First-principles data

monoclinic hafnia, substitutional Ni impurity at the Hf site, charge +2, spin 1, about C1 symmetry, nucleus: Hf with 7 O at 2.01 to 2.28 Å, 4.04 Å from the atom with the most spin
functional: hybrid DFT (HSE06)
remark: hardly checked against measurements for such a metal; a lower, rearranged state exists; the isotropic part lacks core polarization
¹⁷⁷Hf Fermi contact hyperfine interaction: -10.3 MHz
¹⁷⁷Hf anisotropic hyperfine parameter b (A∥ = a + 2b): 0.33 MHz